DFT results

When quartz (silicon(IV) oxide) [No. 154] (uniaxial [0001] strain of +3%) is calculated with PW91, the electron effective mass is 0.51 m_0. In the lab, SiO2 (amorphous) shows an electron mass of 0.5 m_e (film, tunnelling effective mass, thermally grown thin oxide, Fowler-Nordheim tunnelling).
We ran GGA-PBE on rhombohedral WMo3 [No. 166] (uniaxial [1-100] strain of +1.2%) and found that its cell volume per atom is 16.0 A^3/atom.
When tetragonal lutetium orthoniobate (LuNbO4) [No. 115] (under 10 GPa pressure) is calculated with r²SCAN, the cell volume per atom is 10.7 A^3/atom.
We ran SevenNet-0 (machine-learned potential) on rhombohedral Sn2SSe [No. 166] and found that its cell volume per atom is 26.4 A^3/atom.
We ran RPBE+D3 on trigonal Ga8SeS7 [No. 156] and found that its theoretical direct band gap is 1.655 eV.
We ran PBE+D3(BJ) on cubic NaAg3I4 [No. 215] and found that its theoretical direct band gap is 1.823 eV.
We ran GGA-PBEsol on cubic Sb2Si2O7 [No. 227] and found that its lowest ω_opt(Γ) (< 0 if imaginary) is -168.4 cm^-1.
We ran PBE+D3(BJ) on rhombohedral GeBi2I2 [No. 166] ((0001)-plane biaxial strain: +2.4%) and found that its a-axis lattice constant is 4.405 Å, its lattice constant c is 30.77 Å, its theoretical density is 7.171 g/cc, its mean distance to the closest neighbouring atom is 3.083 Å, its minimum first-shell distance around I is 3.276 Å and its first-shell I bond distance (max.) is 3.276 Å.
We ran Tersoff (force field) on 4H-Ge [P63/mmc] (started as P63/mmc) and found that its incompressibility is 76 GPa. In experiments on Ge (Fd-3m), the bulk modulus is 77.2 GPa (isothermal).
We ran GGA-PBEsol on orthorhombic Ga3NAs2 [No. 44] and found that its mean density of states in a window of roughly ±0.2 eV centred on EF is 0.038 states/eV per atom, its VRH shear modulus G is 51.99 GPa and its aggregate Young's modulus Y (VRH) is 130.8 GPa.
When tetragonal calcium disilicide (CaSi2) [No. 141] is calculated with GGA-PBEsol, the mean density of states in a window of roughly ±0.2 eV centred on EF is 0.261 states/eV per atom and the energy per atom referenced to the R-3m structure is 2.04 meV per atom.
We ran MS2 on monoclinic Tl2SnGeCl6 [No. 6] and found that its electron effective mass is 1.09 m_0.